[WC] WPd4 intermetallic (I4/m), (001) face, 7.6 Å film: work function Φ = 4.82 eV
[HSE] TaNb2W2Mo, (100) film, about 10 Å thick (on the ordered crystal's own axes), with Al for the outermost Mo: average DOS within approximately ±0.2 eV of the Fermi level = 0.713 states/eV per atom
[GGA-PBEsol] Ag2SnTe3 (silver tin telluride) (Cmc2_1), (100) face, 6.7 Å film: γ_surf = 0.20 J m-2
[r2SCAN+rVV10] V2PdAgS4 (vanadium palladium silver sulfide) (P-3m1), (11-20) face, 6.2 Å film: calculated band gap Eg = 0.00 eV
[HISS] Pb2HgS2I2 (C2/m), (010) surface, 11.1 Å film: calculated band gap Eg = 3.34 eV
[DFT-LDA] Sr5N2S2 (C2/m) (remark: doubtful: it includes the strain energy of another functional's geometry): E_form = -1.42 eV atom⁻¹
[GGA-PBEsol] barium silicide (BaSi2) (C2/m), substitutional Ge impurity at the Si site (Ge_{Si}) (site 2 of 2), 1 in 16: a-axis length = 12.18 angstrom, lattice constant b = 4.182 angstrom, lattice parameter c = 7.179 angstrom, avg. dopant–NN distance (3 neighbors) = 2.492 angstrom, relative change in mean atomic volume = 0.532 %
[r²SCAN] Y2BiO2 (yttrium bismuth oxide) (I4/mmm), substitutional Ta impurity at the Bi site (Ta_{Bi}), 1 in 5: average DOS within approximately ±0.4 eV of the Fermi level = 0.335 states/eV per atom
[GGA-PBEsol] Al2PAs (R3m), neutral As vacancy (site 4 of 4), 48-atom cell, from the pure elements: formation enthalpy = 3.79 eV
[r²SCAN] Pt2Ge (platinum germanide) (I4/mmm), substitutional Al impurity at the Ge site (Al_{Ge}), 1 in 8: substitution energy E_sub = -1.38 eV
[GGA-PBEsol] V2WSi6 (C222): average volume per atom = 12.8 Å3/atom
[DFT-LDA] Ag3Ga2 intermetallic, thin film exposing the (0001) face, about 11 Å thick, with Sn for the outermost Ga: calculated band gap Eg = 0.00 eV